Crystal, Symmetry, System, Method, Remark, Result
"Sr-doped, O-deficient tetragonal HfO₂ (P42/nmc) with Sr on 6.25% of cation sites and compensating vacancies on 3.12% of O sites", -, "polar-phase (111) in-plane lattice, ε_∥ = -2%, this phase in its lowest-energy epitaxial orientation, single quasirandom Hf₃₀Sr₂O₆₂ supercell", HSE06 on r2SCAN+rVV10 geometries, "not checked against measurements; the tetragonal cell is distorted, and is tetragonal only on average", "HOMO energy relative to the polar Pca2_1 film, anion-aligned 0.09 eV; E_CBM − E_CBM(polar Pca21 film), aligned at the anions 0.44 eV"
4H-silicon carbide, #186, "N at the C position next to Mg at the Si position, 4H polytype, charge +1, spin 1, on the hexagonal site of C and the quasi-cubic site of Si, about Cs symmetry, nucleus: Si with 4 C at 1.85 to 1.88 Å, 1.85 Å from the atom with the most spin, mean of 2 alike, the lower in isotropic coupling's size of 2 such", DD-PBE0 on HSE06 geometries, -, spin-up minus spin-down electron count in the atom's Voronoi cell 0.005 electrons